Compound; System; Functional; Remark; Stable charge with the Fermi level at the VBM of amorphous Al2O3 [e]; Stable charge with the Fermi level at the CBM of amorphous Al2O3 [e]
O vacancy in the vicinity of the a-SiO2/a-Al2O3 interface; 5.9 Å deep in the a-SiO2 layer measured from interface 2, bonded to 2 Si; r²SCAN; "one site in one model; shallow levels aren't counted"; 2; 0.00